Simulation summary

formula  symmetry  system  method  remark  top optical phonon [cm⁻¹]
Mg3HgS4  P-43m, No. 215  (110) in-plane biaxial strain of +3%, no out-of-plane cell relaxation  r²SCAN  without LO-TO splitting  310